Computed values

| Formula | Space group | Functional | Result |
|---|---|---|---|
| orthorhombic Ag4Au8In | Pmm2 | r²SCAN | imaginary dielectric function ε_2 (interband only) at 3 eV 6.1; imaginary dielectric function ε_2 (interband only) at 5 eV 4.2 |
| monoclinic Mg3RhGa3 | C2/m | r²SCAN | imaginary dielectric function ε_2 (interband only) at 3 eV 14; imaginary dielectric function ε_2 (interband only) at 5 eV 4.8 |
| orthorhombic BaZn3 | Pmmn | r²SCAN | imaginary dielectric function ε_2 (interband only) at 3 eV 12; imaginary dielectric function ε_2 (interband only) at 5 eV 3.6 |
| tetragonal Hf2Cu2Zn | P4/mbm | r²SCAN | imaginary dielectric function ε_2 (interband only) at 3 eV 13; imaginary dielectric function ε_2 (interband only) at 5 eV 9.0 |
| Ca2Sn | P63/mmc | r²SCAN | imaginary dielectric function ε_2 (interband only) at 3 eV 10; imaginary dielectric function ε_2 (interband only) at 5 eV 6.2 |
| orthorhombic NiIr2 | Immm | r²SCAN | imaginary dielectric function ε_2 (interband only) at 0.5 eV 165; imaginary dielectric function ε_2 (interband only) at 0.75 eV 120; imaginary dielectric function ε_2 (interband only) at 1 eV 94; imaginary dielectric function ε_2 (interband only) at 1.25 eV 67; imaginary dielectric function ε_2 (interband only) at 1.5 eV 54; imaginary dielectric function ε_2 (interband only) at 2 eV 39 |
| cubic LaPt4Bi | F-43m | r²SCAN | imaginary dielectric function ε_2 (interband only) at 3 eV 19; imaginary dielectric function ε_2 (interband only) at 5 eV 9.4 |
| monoclinic Ba3Au4Al2 | C2/m | r²SCAN | imaginary dielectric function ε_2 (interband only) at 3 eV 6.3; imaginary dielectric function ε_2 (interband only) at 5 eV 6.4 |